Computed values

DFT (PBEsol) gives tetragonal Nb1 O8 Ta1 Y2 (P-4m2) ((100) in-plane biaxial strain of -1.5%) an energy relative to the unstrained structure of 7.304 meV atom⁻¹ and a mean in-plane stress (negative in compression) of -5.167 GPa. MACE-MPA-0 (machine-learned potential) gives WMo5C6 (Amm2) (-1.5% uniaxial strain along [001]) an energy relative to the unstrained structure of 3.379 meV atom⁻¹ and a σ (uniaxial, tension positive) of -7.071 GPa. DFT (PBEsol) predicts that monoclinic Al1 Ga2 In1 O6 (Cm) (uniaxial [100] strain of +2.4%) has an energy relative to the unstrained structure of 1.045 meV atom⁻¹ and a σ (uniaxial, tension positive) of 1.191 GPa. PET-MAD-S 1.6+D3(BJ) (machine-learned potential) predicts that cubic Al3 N4 Sc1 (P-43m) (uniaxial [110] strain of -0.8%) has an energy relative to the unstrained structure of 0.601 meV atom⁻¹ and a σ (uniaxial, tension positive) of -2.102 GPa. r2SCAN meta-GGA predicts that rhombohedral Li2 Mn3 Ni1 O8 (R-3m) ((0001) in-plane biaxial strain of -0.5%) (remark: not the ground state; doubtful: it includes the strain energy of another functional's geometry) has an energy relative to the unstrained structure of -1.445 meV atom⁻¹. Stillinger-Weber (force field) predicts that a two-dimensional (2D) nanosheet of S2 W1 (ΔL/L0 = +3.2% along the in-plane direction orthogonal to a shortest lattice vector, other dimensions clamped) has an energy relative to the unstrained structure of 11.15 meV atom⁻¹ and a 2D uniaxial stress σ (positive in tension) of 3.851 N/m. DFT (PBEsol) gives Cd4TeSSe2 (P3m1) (-1.5% biaxial strain in the (0001) plane) an energy relative to the unstrained structure of 3.487 meV atom⁻¹ and a mean in-plane stress (negative in compression) of -1.232 GPa. MACE-MPA-0 (machine-learned potential) predicts that tetragonal O6 Pb2 Ta1 Ti1 (P4/mmm) (uniaxial [110] strain of -0.8%) has an energy relative to the unstrained structure of 0.494 meV atom⁻¹ and a σ (uniaxial, tension positive) of -1.502 GPa. DFT (PBE) predicts that betaII-Li3VO4 (uniaxial [010] strain of +0.8%) has an energy relative to the unstrained structure of 0.133 meV atom⁻¹ and a σ (uniaxial, tension positive) of 0.697 GPa. PET-OMAD-S (machine-learned potential) predicts that orthorhombic Ga1 In1 Se2 (I222) ((001) in-plane biaxial strain of +1.5%, no out-of-plane cell relaxation) has an energy relative to the unstrained structure of 2.695 meV atom⁻¹ and a mean in-plane stress (negative in compression) of 1.135 GPa. DFT (PBE) predicts that tetragonal Ce2 O8 Si1 Sn1 (I-4m2) ((110) in-plane biaxial strain of -2%) has an energy relative to the unstrained structure of 6.320 meV atom⁻¹ and a mean in-plane stress (negative in compression) of -3.572 GPa. SevenNet-0 (machine-learned potential) gives MnP-type PtGe (Pnma) ((001) in-plane biaxial strain of +1%) an energy relative to the unstrained structure of 1.014 meV atom⁻¹ and a mean in-plane stress (negative in compression) of 0.964 GPa. r2SCAN meta-GGA predicts that cubic Ca2 H6 Os1 (Fm-3m) ((110) in-plane biaxial strain of +2%, no out-of-plane cell relaxation) has an energy relative to the unstrained structure of 3.489 meV atom⁻¹ and a mean in-plane stress (negative in compression) of 2.832 GPa. PET-MAD-S 1.6 (machine-learned potential) predicts that Ge2BiSbTe5 (Cm) (+0.8% biaxial strain in the (001) plane) has an energy relative to the unstrained structure of 0.910 meV atom⁻¹ and a mean in-plane stress (negative in compression) of 0.565 GPa. MACE-MPA-0 (machine-learned potential) predicts that a two-dimensional (2D) nanosheet of Pd1 Pt1 S2 Se2 (+0.5% uniaxial strain along the shortest lattice vector) has an energy relative to the unstrained structure of 0.254 meV atom⁻¹ and a 2D uniaxial stress σ (positive in tension) of 0.298 N/m. MACE-MPA-0 (machine-learned potential) gives BaSrZr2O6 (Amm2) (-0.5% biaxial strain in the (001) plane) an energy relative to the unstrained structure of 0.673 meV atom⁻¹ and a mean in-plane stress (negative in compression) of -1.439 GPa. MACE-MPA-0+D3(BJ) (machine-learned potential) predicts that orthorhombic B3 Ga1 N2 P2 (Imm2) ((010) in-plane biaxial strain of -0.8%) (remark: doubtful: it relaxed to a cell whose proportions differ from the given one's by over 8%) has an energy relative to the unstrained structure of 1.150 meV atom⁻¹ and a mean in-plane stress (negative in compression) of -1.583 GPa. PET-OMat-S (machine-learned potential) predicts that a sheet of CdF2 (+3% biaxial strain in its plane) has an energy relative to the unstrained structure of 11.51 meV atom⁻¹ and an average in-plane stress (tensile positive) of 1.652 N/m. DFT (PBE) gives cubic SrTiO3 (Pm-3m) ((001) in-plane biaxial strain of +1%) an energy relative to the unstrained structure of 2.571 meV atom⁻¹ and a mean in-plane stress (negative in compression) of 3.285 GPa. MACE-MPA-0 (machine-learned potential) predicts that orthorhombic Ba1 Pb1 (Cmcm) ((001) in-plane biaxial strain of -0.8%) has an energy relative to the unstrained structure of 0.852 meV atom⁻¹ and a mean in-plane stress (negative in compression) of -0.406 GPa. DFT (PBE) predicts that cubic Ag3 Li4 Na1 S4 (P-43m) ((001) in-plane biaxial strain of +2%, no out-of-plane cell relaxation) has an energy relative to the unstrained structure of 4.353 meV atom⁻¹ and a mean in-plane stress (negative in compression) of 1.969 GPa. r2SCAN meta-GGA gives monoclinic C2 Cs1 Lu1 O6 (C2/c) (uniaxial [100] strain of -1%) an energy relative to the unstrained structure of 0.281 meV atom⁻¹ and a σ (uniaxial, tension positive) of -0.373 GPa. DFT-LDA predicts that SnGe3S4 (C2/m) (-1% biaxial strain in the (001) plane) has an energy relative to the unstrained structure of 1.844 meV atom⁻¹ and a mean in-plane stress (negative in compression) of -1.437 GPa. r2SCAN+D3(BJ) gives cubic ZnS (uniaxial [110] strain of -0.5%) an energy relative to the unstrained structure of 0.191 meV atom⁻¹ and a σ (uniaxial, tension positive) of -0.504 GPa. r2SCAN meta-GGA predicts that Na2Sb4O11 (R-3c) (+2% biaxial strain in the (10-10) plane) (remark: doubtful) has an energy relative to the unstrained structure of 6.700 meV atom⁻¹. DFT (PBEsol) predicts that rhombohedral Co1 Ni1 O3 (R-3) ((0001) in-plane biaxial strain of -4.5%, no out-of-plane cell relaxation) (remark: doubtful) has an energy relative to the unstrained structure of 75.05 meV atom⁻¹. DFT (PBEsol) gives wurtzite InN (P63mc) (+0.5% biaxial strain in the (0001) plane) an energy relative to the unstrained structure of 0.493 meV atom⁻¹ and a mean in-plane stress (negative in compression) of 1.250 GPa. EAM (force field) predicts that L10 NiFe (P4/mmm) (+3% biaxial strain in the (100) plane) has an energy relative to the unstrained structure of 17.01 meV atom⁻¹ and a mean in-plane stress (negative in compression) of 7.536 GPa. EAM (force field) predicts that cubic Ni1 Ta2 (Fm-3m) (uniaxial [001] strain of +0.8%) has an energy relative to the unstrained structure of -0.030 meV atom⁻¹ and a σ (uniaxial, tension positive) of -0.089 GPa. MACE-MPA-0+D3(BJ) (machine-learned potential) gives B2NAs (P-4m2) (+1% biaxial strain in the (110) plane) (remark: doubtful: it relaxed to a cell whose proportions differ from the given one's by over 8%) an energy relative to the unstrained structure of 2.335 meV atom⁻¹ and a mean in-plane stress (negative in compression) of 3.944 GPa. r2SCAN meta-GGA predicts that rhombohedral C1 Hg1 O1 Sn1 (R3m) (+3.6% shear deformation between [1-100] and [0001]) has an energy relative to the unstrained structure of 2.547 meV atom⁻¹ and a shear stress τ of 1.297 GPa. r2SCAN meta-GGA gives monoclinic N4 O4 Ta3 V1 (Cm) (uniaxial [010] strain of -3%) an energy relative to the unstrained structure of 10.39 meV atom⁻¹ and a σ (uniaxial, tension positive) of -8.182 GPa.